Computed values

Calculations on V₄Rh₄ZnIn₃ (space group I4mm) with DFT (PBEsol) (remark: doubtful: the cell and its end members may not have kept one structure) yield an energy of mixing from VRhZn and VRhIn in the P4/nmm structure of 15.33 meV/atom.

Calculations on V4Rh4Zn3In (space group I4mm) with PET-MAD-S 1.6 (machine-learned potential) (remark: doubtful: the cell and its end members may not have kept one structure) yield an energy of mixing from VRhZn and VRhIn in the P4/nmm structure of 15.37 meV/atom.